DFT results

In3Al3N2As4 (space group P3m1), neutral Al vacancy (site 1 of 3), 36-atom cell, from the pure elements by GGA-PBEsol -> E_form 3.0 eV